[LAK] Be4HfZr in C2/m: density of electronic states g(E) within roughly 0.4 eV on either side of the Fermi level = 0.525 states/eV per atom
[r2SCAN] HfZr4Zn5 in P4/mmm: formation energy from the elements = -0.31 eV atom⁻¹
[MVS] In1 Pd1 Ti1 Zr1 in P4mm, no. 99: density of electronic states g(E) within roughly 0.4 eV on either side of the Fermi level = 0.993 states/eV per atom
[r²SCAN+D3(BJ)] Al5 Ga1 N6 in Amm2, no. 38, V_N^× defect (site 2 of 6), 48-atom supercell: M_tot per cell = 1 μB, largest on-site spin moment = 0.052 μB
[PBEsol] Ag2 Ge1 Si1 Sr1 in I4mm, no. 107, (1 0 0)-oriented surface, slab thickness = 6.6 Å: electron work function = 3.92 eV
[PBEsol] Sc4SiSe3 in I4/mmm, (100) surface, 5.4 Å film: electron work function = 3.62 eV
[HSE06] Ga2 S2 Se1 in I41md, no. 109: lattice parameter a = 6.926 Å, cell length c = 10.56 Å
[PBEsol] C1 N1 Zr4 in I41md, no. 109 (remark: without LO-TO splitting): ω_max(Γ) = 605 cm^-1
[r2SCAN] Hf2 N3 Ti2 in P-1, no. 2: density of electronic states g(E) within roughly 0.4 eV on either side of the Fermi level = 0.415 states/eV per atom
[r2SCAN] Ir1 Pt1 Si2 Zr2 in Pmn21, no. 31, (1 0 0)-oriented surface, slab thickness = 7.8 Å: electron work function = 4.43 eV
[r2SCAN] hexagonal tungsten(VI) oxide in P6/mmm, no. 191, Te_W defect, 1-in-6 replacement: lattice parameter a = 7.362 Å, cell length c = 3.792 Å, mean dopant-site bond length (CN = 6) = 1.905 Å, relative change in volume per atom = -0.760 %
[PBEsol] Ga6 Rh1 Sr2, (10-10) thin film, thickness t ≈ 10 Å (ordered-cell indices): density of electronic states g(E) within roughly 0.2 eV on either side of the Fermi level = 0.469 states/eV per atom
[r²SCAN+rVV10] MnS2 (manganese disulfide), 2D sheet: largest on-site spin moment = 3.102 μB
[PBEsol] Ge2 La1 Mg1 Rh1 in I-4m2, no. 119, (1 0 0)-oriented surface, slab thickness = 10.4 Å: density of electronic states g(E) within roughly 0.2 eV on either side of the Fermi level = 0.614 states/eV per atom
[r2SCAN] perovskite SrHfS3 in Pnma, (100) surface, 3.5 Å film: ionization energy = 5.33 eV
[LDA] MnCuGa in P63/mmc, (10-10) surface, 10.6 Å film (remark: doubtful: it includes the strain energy of another functional's geometry): surface energy γ = 2.31 J/m^2